First-principles data

[r2SCAN] Co2BeSi (cobalt beryllium silicide) (space group P2_1, No. 4) (remark: the magnetic order is undecided): magnetization M = 0.24 μB per atom
[r²SCAN+U] Li4CoCr3O8 (lithium cobalt chromium oxide) (space group P2/m, No. 10): formation energy per atom = -2.23 eV atom⁻¹
[r2SCAN] Ag2CoSe2 (silver cobalt selenide) (space group Ibam, No. 72): E(lowest non-FM order) − E(FM) = -96 meV per magnetic atom
[r²SCAN+U] FeB2O3F2 (space group P2/c, No. 13) (remark: the magnetic order is undecided): maximum local moment m_max = 3.45 Bohr magnetons, magnetisation μ_0M = 0.60 T, E(lowest non-FM order) − E(FM) = 0.0 meV per magnetic atom
[r²SCAN+U+rVV10] MnSbF8 (space group Cmmm, No. 65): magnetization M = 0.00 μB per atom
[r2SCAN] MnFe2O6 (manganese iron oxide) (space group P312, No. 149): mass density = 5.20 g/cc, ΔE vs. competing phases = 19 meV per atom, cohesion energy = 4.88 eV atom⁻¹
[PBEsol] NaRh6Ge4 (space group P-6m2): calculated band gap = 0.00 eV
[r²SCAN+rVV10] Na12Cu3Se8 (space group I-4m2): maximum local moment m_max = 0.33 Bohr magnetons, magnetisation μ_0M = 0.02 T, unsigned degree of spin polarisation at E_F = 85 %, E(lowest non-FM order) − E(FM) = 6 meV per magnetic atom
[r²SCAN+rVV10] Sr2MgAs2 (space group Cmc21): calculated band gap = 1.56 eV
[r2SCAN] intermetallic PtTl2 (space group I4/mcm, No. 140): mass density = 14.80 g/cc, cohesion energy = 3.39 eV atom⁻¹, electronic density of states at the Fermi level N(E_F) = 0.362 per eV per atom
[r2SCAN] intermetallic ZrTiCu2 (space group P4mm, No. 99): mass density = 7.03 g/cc, ΔE vs. competing phases = 47 meV per atom, cohesion energy = 4.65 eV atom⁻¹, electronic density of states at the Fermi level N(E_F) = 0.63 per eV per atom
[r2SCAN] ScInS2 (space group R-3m) (remark: the crystal is unstable): S release energy relative to solid S = 1.02 eV per S atom
[PBE] Eu9O6N2Cl2 (space group R-3m): mean atomic volume = 18.6 A^3/atom
[PBE] Y2Rh3PtSi4 (yttrium rhodium platinum silicide) (space group Ibam, No. 72), compare: mixture: equilibrium volume V_0 (GGA-PBE) = 16.61 A^3/atom, formation energy (DFT-PBE) = -1.106 eV atom⁻¹
[r²SCAN+U] MnFeO3 (manganese iron oxide) (space group R3, No. 146): magnetization M = 0.20 μB per atom
[HSE06 under pressure (with r²SCAN+rVV10's cells and pressures)] K3Na2Se4I (space group R3m, No. 160): HSE06 band gap volume deformation potential = 0.00 eV, change in the lowest direct HSE06 energy gap per unit volumetric strain = 0.00 eV
[r2SCAN] CsTiO(PO4) (space group P-3): mass density = 3.58 g/cc, cohesion energy = 5.58 eV atom⁻¹
[r²SCAN+U+rVV10] InVI3 (space group R3c): mass density = 5.17 g/cc, ΔE vs. competing phases = 112 meV per atom
[r²SCAN+rVV10] Rb3CuSnO5 (rubidium copper tin oxide) (space group P2_1/m, No. 11): mass density = 4.57 g/cc, ΔE vs. competing phases = 22 meV per atom, cohesion energy = 3.97 eV atom⁻¹
[r²SCAN+U] cubic perovskite SrCoO3: mass density = 5.77 g/cc, electronic density of states at the Fermi level N(E_F) = 0.22 per eV per atom; vs measured: density = 5.605 g/cm³ (perovskite, from unit-cell volume)
[r2SCAN] CsMg2F5 (cesium magnesium fluoride) (space group I4_1md, No. 109): mean atomic volume = 16.9 A^3/atom
[r2SCAN] Cu2SiS3 (space group Imm2, No. 44): mass density = 3.99 g/cc, ΔE vs. competing phases = 17 meV per atom, cohesion energy = 4.09 eV atom⁻¹; vs measured: Cu2SiS3 (hexagonal (wurtzite), P63mc): density = 3.81 g/cm³ (experimental, not X-ray)
[r2SCAN] Cs2Al2Sb2O7 (space group P-3m1, No. 164): magnetization M = 0.00 μB per atom
[r2SCAN] La2Ga3Si (lanthanum gallium silicide) (space group P6/mmm, No. 191): magnetization M = 0.00 μB per atom